Calculated properties

According to r2SCAN, neutral Cu in an interstitial position in Cs$_2$NaVO$_4$ (P2$_1$/m, #11) (simulation box of 32 atoms) has a net spin moment of the cell of 1 μB and a largest spin moment on one atom of 0.360 μB. According to rev-vdW-DF2, the (001) facet of Pt$_4$In (Imma, #74) (6.9 Å thick film) has a work function of 4.9 eV. According to HSE06, the (100) facet of KPdH (Cmcm, #63) (5.4 Å thick film) has an ionization energy of 3.4 eV. According to r2SCAN, the (10-10) facet of Ca$_2$YGa$_6$ (P6/mmm, #191) (19.0 Å thick film) has a density of states within about 0.2 eV of the Fermi level of 0.454 states/eV per atom. According to LDA, the (100) facet of TiTaSi (P4/nmm, #129) (10.7 Å thick film) has a work function of 3.8 eV. According to MS1, a neutral Se-on-Te antisite (site 2 of 3) in Fe2Te3Se (Pm) (24-atom cell, from the pure elements) (remark: doubtful: it includes the strain energy of another functional's geometry) has a formation energy of -0.1 eV. At the PBEsol level, CaFe$_2$SiP (I4mm, #107) shows a density of states within about 0.4 eV of the Fermi level of 0.783 states/eV per atom. At the PBEsol level, a substitutional Co impurity at the Ru site (site 5 of 7) in Ru$_7$Rh$_2$Ni (P3m1, #156) (x_Co = 14.3%) shows a lattice constant a of 2.671 Å, a lattice constant c of 20.86 Å, a mean distance from the doped site to its 12 nearest neighbours of 2.600 Å and a change in volume per atom of -1.864 %. At the HSE06 level, a substitutional Pd impurity at the In site (site 2 of 2) in Ti$_2$In$_5$ (P4/mbm, #127) (1 of 20 replaced) shows a density of states within about 0.4 eV of the Fermi level of 0.529 states/eV per atom. At the PBEsol level, neutral antisite Ge on the Au sublattice (5-fold site) in Sr$_2$Au$_3$Sn$_4$Ge (P-4m2, #115) (30-atom simulation cell, with respect to the elemental phases) shows a formation energy of 1.2 eV. According to r2SCAN, Hf$_2$Zr$_4$GaSb$_2$ (Amm2, #38) has a density of states within about 0.4 eV of the Fermi level of 0.388 states/eV per atom, a shear modulus (Hill average) of 65.61 GPa, a Young's modulus (Hill average) of 166.7 GPa, an energy of mixing from Hf6GaSb2 and Zr6GaSb2 in the P-62m structure of -30.20 meV/atom, a Poisson's ratio (Hill average) of 0.271 and a longitudinal speed of sound in a polycrystal of 4.869 km/s. According to HSE06, the (10-10) facet of Ca$_2$RhZn$_3$ (P6$_3$/mmc, #194) (4.6 Å thick film) has a density of states within about 0.2 eV of the Fermi level of 0.469 states/eV per atom. According to r2SCAN, a neutral N vacancy (next to 4 Hf, 1 Nb and 1 V) in Hf2NbVN4 (Cm) (32-atom cell) has a density of states within about 0.4 eV of the Fermi level of 0.290 states/eV per atom. At the PBEsol level, Fe substituting for V (site 2 of 2) in V2Ir3Pt3 (P-6m2) (1 in 6) shows a substitution energy of 1.6 eV. According to HSE06, the (110) facet of NbNiAl$_2$ (P4/mmm, #123) (8.0 Å thick film) has a density of states within about 0.2 eV of the Fermi level of 0.416 states/eV per atom. According to HSE06, Ba$_2$CoN$_2$ (C2/m, #12) has a magnetic moment of 0.4 μB per atom. At the r2SCAN level, AgRhAl4Cu4 (P4/m) shows a density of states within about 0.4 eV of the Fermi level of 0.224 states/eV per atom. At the PBEsol level, a substitutional Ga impurity at the Au site in Au$_3$Cu$_2$Zn$_3$ (P-62m, #189) (1 of 9 replaced) (remark: doubtful: the k-mesh, or the interpolation on it, may be too coarse) shows a substitution energy of 0.2 eV. According to HSE06, the (10-10) facet of HfRhGe (P-62m, #189) (22.7 Å thick film) has a calculated band gap of 0.0 eV. According to PBEsol, Mn$_5$FeCo$_6$ (Cmmm, #65) (remark: without LO-TO splitting) has a highest zone-center phonon of 316 cm⁻¹. According to mBEEF, Ag$_6$Al (C2/m, #12) has a density of states within about 0.2 eV of the Fermi level of 0.271 states/eV per atom. At the r2SCAN level, the (10-10) facet of ScNi$_2$Sb (P6$_3$/mmc, #194) (10.9 Å thick film) shows a surface energy of 1.9 J/m². According to MVS, the (110) facet of MgRuNiAl (F-43m, #216) (4.2 Å thick film) has a work function of 4.0 eV. At the r2SCAN+SOC level, a neutral W vacancy defect in V$_3$W (Fm-3m, #225) (32-site supercell, μ_W at the W-rich limit) shows a formation energy of 3.4 eV.